Simulation summary

r2SCAN meta-GGA gives Ta4TiFe (space group C2/m) a near-Fermi-level density of states (DOS, window half-width ≈ 0.2 eV) of 1.004 states/eV per atom, a spin polarization around the Fermi energy of -4.00 % and a largest local magnetic moment (spin contribution) of 1.550 μB. optB88-vdW gives SrAl2HfO6 (space group R32) (remark: doubtful) a harmonic mean of the directional hole effective masses of 1.978 m0. PET-OMat-S (machine-learned potential) gives In5GaP6 (space group P3m1) a shear modulus (VRH average) of 32.76 GPa, a Hill Young's modulus E_H of 83.11 GPa, a single-crystal elastic constant C11 of 105.4 GPa, a single-crystal elastic constant C12 of 42.19 GPa, a single-crystal elastic constant C13 of 29.37 GPa and a single-crystal elastic constant C33 of 126.3 GPa. PET-OMat-S (machine-learned potential) predicts that Mo5Ge3 (space group I4/mcm) (uniaxial strain ∥ [110]: -2.25%) has a strain energy of 7.256 meV atom⁻¹ and a stress along the uniaxial loading direction (positive for tension) of -6.903 GPa.